Computed values

When C10H8N6 [P2_1] is calculated with r²SCAN+rVV10, the bulk modulus B_0 is 16 GPa.